ordered GeSe0.25S0.75 in P-1, #2, Al interstitial, ordered phase of the alloy
functional: DD-RSH-CAM
remark: a lower state may be missing; this method missed its lab check
transition level (3+/+) above E_v: 0.52 eV
transition level (3+/+) below E_c: 1.05 eV

the reaction BH3* + I* → BH2* + HI* on Mo(321) precovered with 6.3 I per nm², 1.11 nm² cell
functional: harmonic transition-state theory on r2SCAN+rVV10//rev-vdW-DF2
remark: the same calculation in rev-vdW-DF2 missed its lab check on clean surfaces' barriers; the barrier may be too high, as the path starts above the reactants' lowest state; the layer rearranges into a higher form than its reference, and a lower one may exist
200 °C forward rate constant per site at unit coverages, log10(k/s⁻¹): -11.0
300 °C forward rate constant per site at unit coverages, log10(k/s⁻¹): -6.7
400 °C forward rate constant per site at unit coverages, log10(k/s⁻¹): -3.7

wurtzite GaN in P63mc, Al on Ga's site next to Li on Ga's site, net spin 2 μB at charge 0 and 1 μB at charge -1
functional: DD-r2SCAN
remark: from an extrapolated curve; such values missed their lab check
relaxation energy in charge state 0, from the equilibrium geometry of charge state -1: 0.58 eV
Huang–Rhys factor in charge state 0, starting from the geometry of charge state -1: 14

V_N near the interface of coherently strained Al0.25Ga0.75N on GaN(0001), 1.0 Å into the Al0.25Ga0.75N from interface 1, the Ga face, (0001), of GaN against Al0.25Ga0.75N, total charge +1, reaction: the N vacancy + H2 → 2 H on its cations
functional: r2SCAN + harmonic transition-state theory
remark: one path at one site in one model; only H's modes are counted; no tunnelling; not checked against measurements
k_r,H/k_r,D at 125 °C: 1.5
k_r,H/k_r,D at 400 °C: 1.4

extra Co atom at an interstitial site inside free-standing monolayer InSe
functional: r2SCAN+rVV10
remark: such values missed their lab check
double donor level (2+/+) above E_v: -0.78 eV
double donor level (2+/+) below E_c: 2.85 eV
ε(+2/+1) − E_vac: -7.05 eV
donor level (+/0) above E_v: 0.99 eV
donor level (+/0) below E_c: 1.08 eV
ε(+1/0) − E_vac: -5.28 eV

IrH(PF3)4* → IrH(PF3)3* + PF3* on CO/Ir(111) (CO precoverage = 5.6 nm⁻²), periodic surface cell of 1.61 square nanometres
functional: harmonic transition-state theory on RPBE//rev-vdW-DF2
remark: an adsorbed state may be short-lived; no saddle was found on the path; the reactant is unbound in this method, so this means little
log10 of the forward rate coefficient in s⁻¹ at 200 °C: -16.8
log10 of the forward rate coefficient in s⁻¹ at 300 °C: -11.6
log10 of the forward rate coefficient in s⁻¹ at 400 °C: -7.9

In-Zn-O in the amorphous phase (In:Zn at. ratio 2:1), Zn atom (bonded to 4 O; 2.49 Å from the defect) at interstitial H (charge +1; as a hydroxyl; nearest metals Zn at 2.4 Å, Zn at 2.5 Å, In at 2.6 Å, Zn at 2.6 Å and Zn at 3.0 Å)
functional: LAK on r2SCAN geometries
remark: such values missed their lab check; a learned potential made the glass
electric quadrupole interaction constant C_Q(⁶⁷Zn): 15.5 MHz

the gas-phase reaction Fe(acac)3 + HF → FeF(acac)2 + Hacac, acac: acetylacetonato
functional: ωB97M-V//PBE0-D3(BJ)
remark: not checked against measurements; a ground state's spin is unsure
ΔG_r at 298 K and 1 bar: -5 kJ mol⁻¹
ΔG_r at 500 K and 1 bar: -18 kJ mol⁻¹
ΔG_r at 700 K and 1 bar: -30 kJ mol⁻¹

Ga-Zn-O in the amorphous phase (Ga:Zn at. ratio 1:1), H atom (neighbours Ga at 1.63 Å (which has 3 O), Zn at 1.97 Å (3 O); nearest O at 2.82 and 2.82 Å) at an O vacancy holding two H (charge 0; as two H on metals; the missing O was bonded to 2 Ga and 1 Zn; nearest metals Ga at 1.8 Å, Zn at 2.0 Å, Zn at 3.0 Å, Zn at 3.1 Å and Ga at 3.2 Å)
functional: r2SCAN
remark: such values missed their lab check, which had only other elements; a learned potential made the glass; includes a lasting rearrangement of the glass
²H quadrupole coupling constant C_Q: 0.068 MHz
asymmetry parameter η of the electric field gradient tensor: 0.15

adsorbate-free Cu(100), surface Cu atom (bonded to 8 Cu, and to 2 C of the adsorbate; 0.2 Å above the adsorbate-free surface's top heavy atom) beside intact adsorbed C2H4, adsorbed at an areal density of 0.99/nm²
functional: r2SCAN+rVV10
d_min(Cu–Cu): 2.56 Å
largest bond length d(Cu–Cu): 2.59 Å
interatomic distance of the Cu-C bond (substrate to adsorbate): 2.18 Å

bare InP(110), C atom (bonded to 3 H and Si; one of 3 alike) of intact adsorbed SiMe3Cl, coverage 0.68 per nm²
functional: HSE06 ΔSCF on r2SCAN+rVV10 geometries
remark: its lab check passed, but had no case like this
BE(C 1s) relative to E_vac of the surface prior to adsorption (single-line experimental calibration): 289.89 eV

cubic Y2O3 in Ia-3, Al on Y's site next to N on O's site, charge +2, spin 1/2, on the Y site with 6 O at a mean 2.28 Å, about C1 symmetry, nucleus: N with 1 O at 1.39 Å, 1 Al at 1.92 Å and 1 Y at 2.39 Å, part of the defect and with the most spin
functional: r2SCAN on HSE06 geometries
¹⁴N nuclear quadrupole coupling constant: -6.68 MHz
spin-up minus spin-down electron count in the atom's Voronoi cell: 0.754 electrons

V_As near the Al2O3/GaAs(001) interface (Ga-terminated GaAs), GaAs side of interface 1 (upper cation-terminated (001) face, against Al2O3), 7.6 Å deep, coordinated by 4 Ga
functional: HSE06
remark: one site in one model; a metastable level; this method missed its lab check
vertical transition level relative to the valence band maximum of GaAs, q = +1 → 0: 1.19 eV
E_relax after vertical transition (+1 → 0): 0.45 eV
vertical transition level relative to the valence band maximum of GaAs, q = 0 → +1: 0.32 eV
E_relax after vertical transition (0 → +1): 0.41 eV
mass-weighted atomic displacement on charge capture or emission, ΔQ (+1/0): 6.2 amu^½ Å

HfB2 in P6/mmm, #191, W dissolved, rich limits from the elemental reference phases or the onset of spontaneous vacancy formation, neglecting secondary compound phases
functional: RPBE on r2SCAN geometries
remark: the same calculation in r2SCAN missed its lab check; may not be converged with the cell's size; this route is in doubt
Q (V_Hf mechanism, equilibrium, Hf-rich, from the most stable site): 10.47 eV
equilibrium E_a for Hf-vacancy-assisted diffusion from the ground-state site, B-rich: 7.53 eV

NH2/NH-terminated β-Si3N4(0001) (6.0 NH2 nm⁻², 6.0 NH nm⁻²), band of the antisymmetric N-H stretch of weakly hydrogen-bonded NH2 bonded to Si (7 modes per cell) at the reacting site before the step N-H* + HfI4 → N-HfI3* + HI, slab model with a cell area of 1.5 nm²
functional: r2SCAN+rVV10
avg. bond length (stretching bonds): 1.011 Å
Cartesian IFC between the bonded atoms in the bond direction: 41.8 eV/Å²
length of the H···N hydrogen bond: 2.24 Å

a 6-atom Al cluster on bare C54-TiSi2(001), lowest heaped or upright form
functional: r2SCAN+rVV10
remark: the thin slab distorts; the surface is metastable, as it has a lower form
min. d(Al–Al), intracluster: 2.60 Å
distance to the nearest surface Si atom: 2.45 Å
Σq_Bader over the cluster atoms: 2.68 e
net Hirshfeld spin moment of the cluster: 0.0 μB
adhesion energy relative to the free cluster frozen in its supported geometry (positive = bound): 11.37 eV

ZrB2 in P6/mmm, #191, Ir(i) diffusion
functional: PBEsol on r2SCAN geometries
remark: not checked against measurements; may not be converged with the cell's size
dissolution energy of Ir at the rate-limiting saddle point (reference: bulk iridium): 11.66 eV

In-Ga-O in the amorphous phase (In:Ga at. ratio 3:1), In atom (neighbours O at 2.12, 2.15, 2.18, 2.26 and 2.34 Å; H at 1.90 Å; nearest metal In at 3.22 Å; 1.9 Å from the defect) at two interstitial H from a split H2 (charge 0; as one H on metal and a hydroxyl; the metals nearest to either H are In at 1.9 Å, In at 2.4 Å, Ga at 2.4 Å, In at 2.5 Å and In at 2.9 Å)
functional: HSE06 ΔSCF on r2SCAN geometries
remark: not checked against measurements; a learned potential made the glass
core-electron binding energy shift ΔCEBE of In 3d from the In mean in the defect-free film: -0.08 eV

Ga-Zn-O in the amorphous phase (Ga:Zn at. ratio 2:1), O atom (bonded to 2 Ga and 1 Zn at 1.84 to 1.90 Å), defect-free quenched configuration #4
functional: HSE06 on r2SCAN geometries
remark: such values missed their lab check; a learned potential made the glass
NQCC C_Q for ¹⁷O: 4.12 MHz

CH4 adsorbed on Si(111), with one F on each top Si atom, coverage 0.87 per nm², intact
functional: rev-vdW-DF2//r2SCAN+rVV10
remark: not checked against measurements; an idealized termination
E_ads (negative for stable adsorption): -0.08 eV

amorphous multicomponent oxide with In, Ga and Zn cations in a mole ratio of 1:1:2, Zn atom (bonded to 4 O; to 3 O without the defect; 2.48 Å from the defect) at interstitial H (charge -1; as a hydroxyl; nearest metals Zn at 2.4 Å, Zn at 2.5 Å, Zn at 2.5 Å, Ga at 2.5 Å and Zn at 2.9 Å)
functional: HSE06 on r2SCAN geometries
remark: such values missed their lab check; a learned potential made the glass; it may ionize in a larger cell; metals trap two of the electrons, and in HSE06 such forms are almost never as stable as charge +1
electric quadrupole interaction constant C_Q(⁶⁷Zn): 24.1 MHz

zinc-blende Si0.5Ge0.5, Mn at the Si position, an ordered alloy, charge -2, spin 5/2, about Td symmetry, nucleus: Ge with 4 Si at 2.39 to 2.41 Å, 6.06 Å from the atom with the most spin, mean of 12 alike
functional: HSE06
remark: the isotropic part lacks core polarization
germanium-73 hyperfine tensor eigenvalue closest to zero: -0.81 MHz
⁷³Ge hyperfine principal value A_2 (ordered by magnitude): -0.83 MHz
principal ⁷³Ge HFCC of greatest magnitude: -1.09 MHz

β-ZrF4 (100) facet, reaction Zr* + en(g) → Zr(en)* (en = ethylenediamine) at a top Zr atom (originally bonded to 6 F), in-plane supercell area: 1.54 nm2
functional: rev-vdW-DF2//r2SCAN+rVV10
remark: not checked against measurements
ΔE of ligand uptake: -2.45 eV

atomic Cl on Al–Rh-terminated RhAl(110) in the presence of 5.9 adsorbed AlCl per nm², periodic surface cell of 1.01 square nanometres
functional: rev-vdW-DF2
remark: an adsorbed state may be short-lived
shortest Cl–Al bond length between adsorbate and surface: 2.44 Å
shortest Cl–Rh bond length between adsorbate and surface: 2.57 Å